Computed values

Formula, Space group, Theory, "Calculated excess of the least direct gap over the band gap, by the optimally tuned hybrid [eV]"
barium orthotellurate, #2, "an optimally tuned hybrid (PBE-based, with a spin-orbit correction)", 0.17